formula	symmetry	system	method	remark	result
hafnium diboride	P6/mmm	bound N–vacancy pair, with the vacancy on the B site,, N adjacent to 2 B	r2SCAN meta-GGA	-	closest N-B contact 1.62 Å; distance from N to the nearest ideal B lattice site (vacant) 0.40 Å
amorphous InGaZnO_x (In/Ga/Zn molar ratio 3/2/1)	-	Ga atom (bonded to 4 O at 1.83 to 1.89 Å) (the higher in coupling of 2 such), no defects, quench #8	r2SCAN meta-GGA	such values missed their lab check; a learned potential made the glass	⁷¹Ga quadrupolar coupling constant C_Q 15.3 MHz; η (EFG) 0.23
amorphous In-Ga oxide (In:Ga = 1:5)	-	In atom (bonded to 6 O; 3.71 Å from the defect) at interstitial H (charge -1; as H on metal; nearest metals Ga at 1.6 Å, Ga at 1.9 Å, Ga at 2.6 Å, Ga at 2.9 Å and Ga at 3.0 Å)	HSE06 on r2SCAN geometries	such values missed their lab check, which had only other elements; a learned potential made the glass; usually not the lowest form at this charge; the sign means little, as η is near 1	¹¹⁵In NMR quadrupolar coupling parameter C_Q -282 MHz
rhodium metal	Fm-3m	sulfur atoms randomly occupying rhodium lattice sites, c = 5.8/100 per lattice site	DFT (PBEsol)	many defects may have changed form on relaxing	calculated density 12.1 g/cc; volumetric strain with respect to the ideal crystal with an equal number of sites (error bar of at least 0.5 percentage points) 0.8 %
yttrium aluminum garnet (YAG)	-	Bi<sub>Y</sub>	DD-RSH-CAM	spin-orbit coupling matters here, and is left out; a charge may not be stable; the host's gap may be too wide	(+2/+1) thermodynamic transition level above the valence band edge 2.27 eV; (+2/+1) thermodynamic transition level below the conduction band edge 5.81 eV; (+1/0) thermodynamic transition level above the valence band edge 2.48 eV; donor ionization energy (+1/0) 5.60 eV
an uncharged 180° domain wall in a CuInP2S6-type monolayer of CuYP2S6	-	started between two rows of mobile ions, two walls per 4 cells	DFT (PBEsol)	not checked against measurements; the wall may be at a saddle, and functionals differ widely	wall line energy γ<sub>DW</sub> (negative values indicate a preference for stripes) -18.82 meV/Å; wall width w from the largest gradient between rows 5.2 Å; polar displacement ratio u<sub>max</sub>/u<sub>0</sub> (peak between walls over uniform layer) 1.04
Rh(CO)<sub>4</sub> + HF abstraction channel of the gas-phase F + RhH(CO)<sub>4</sub> reaction	-	-	ωB97M-V//ωB97X-D3(BJ)	this method missed its lab check on activation energies	298 K activation enthalpy for the doublet channel measured from the separated-reactant asymptote -118.2 kJ/mol
(100) face of bare copper	-	ordered monolayer of the carboxylic acid C13H23F3O2 (R-COOH → RCOO* + ½ H2, R = 12,12,12-trifluorododecyl)	optB88-vdW on rev-vdW-DF2 geometries	not checked against measurements; a small difference, which magnifies errors	reaction energy ΔE<sub>r</sub> per molecule inserted into the monolayer (from 3.16 to 3.94 molecules/nm², negative if downhill) -2.7 eV; reaction energy ΔE<sub>r</sub> per molecule inserted into the monolayer (from 3.94 to 4.51 molecules/nm², negative if downhill) -2.1 eV
BN	F-43m	O on N's site next to Si on B's site, charge +1, spin 1/2, about Cs symmetry, nucleus: Si with 1 O at 1.66 Å and 3 N at 1.69 to 1.75 Å, part of the defect, 2.54 Å from the atom with the most spin	DD-PBE0 on HSE06 geometries	this charge is never the stable one; the isotropic part lacks core polarization	isotropic hyperfine constant a(²⁹Si) -120 MHz; anisotropic part b of the silicon-29 hyperfine interaction (where A∥ = a + 2b) -19.2 MHz
(101)-oriented alpha-cristobalite SiO<sub>2</sub> with 4.9 Q3 Si-OH surface sites per nm²	-	band of the Hf-O stretch of OH bonded to Hf (mixed with the motion of the slab's own bonds; the highest in wavenumber of 3 such; one mode per cell) at the reacting site before the step Hf-O-H* + ZnEt2 → Hf-O-ZnEt* + C2H6 (earlier: HfCl4 binds at O-H and loses Cl as HCl, then H2O replaces the grafted group's Cl with OH, releasing HCl (three times)), computational cell 1.6 nm² in area	rev-vdW-DF2	not checked against measurements; less sure, as it couples to atoms that were held	per-cell infrared absorption intensity for light polarized normal to the surface 87 km/mol
ZnO (P63mc) with Ce on 2.08% of the Zn sites (8.8×10²⁰ cm⁻³)	-	periodic array of neutral dopants, at the undoped r2SCAN lattice, site symmetry m, no spin-orbit coupling	r2SCAN meta-GGA	not checked against measurements; another form is close in energy, and other methods may prefer it; the relaxation didn't fully converge	mag. moment/dopant 0.93 μB; local magnetization on Ce 0.81 μB; magnetization on the sites adjacent to Ce -0.03 μB
N on O's site near the interface of amorphous HfO2 on amorphous InGaZn4O7	-	1.9 Å into the amorphous InGaZn4O7 from interface 2, at a site bonded to 1 Ga + 1 In + 2 Zn	HSE06 hybrid DFT	one site in one model; a metastable level; the glass itself may hold the carrier; a nearby site is lower; a lower state of another sort isn't counted; includes a wider rearrangement of the stack; not converged with the cell's size; this method missed its lab check; includes rebonding	vertical transition level relative to the a-InGaZn<sub>4</sub>O<sub>7</sub> valence band maximum, q = +5 → +4 2.87 eV; E<sub>relax</sub> after vertical transition (+5 → +4) 0.73 eV; ΔQ between the relaxed geometries of charge states +5 and +4 24.1 amu^½ Å